Simulation summary

* ordered Sn0.2Si0.8C in P3m1, at 3 GPa: GW (G0W0 from PBE) computed E_gap 1.28 eV
* ScBN2 in P3m1, at 4 GPa: GW (G0W0 from PBE) computed E_gap 2.80 eV
* ZrSnSSe3 in P3m1: GW (G0W0 from PBE) (remark: doubtful: the step to a band edge, which was taken from another method's bands, may not hold here) computed E_gap 0.95 eV
* Ga3N2P in P63mc: PBEsol computed E_gap 0.00 eV
* Mg3ZnO4 in Pmmm, -2% uniaxial strain along [100]: PW91 computed E_gap 3.16 eV
* wurtzite CdSe in P63mc, +2% uniaxial strain along [0001]: rev-vdW-DF2 computed E_gap 0.35 eV; vs observed: unstrained CdSe (P63mc): band gap 1.74 eV (300 K)
* Cu2InAlO4 in P2/m: LDA computed E_gap 1.26 eV
* hexagonal BN, +3.6% shear strain between [1-100] and [11-20]: HSE06@PBE computed E_gap 4.81 eV; vs observed: unstrained BN (hexagonal, P63/mmc): band gap 5.95 eV (single crystal, direct, estimated from experiment)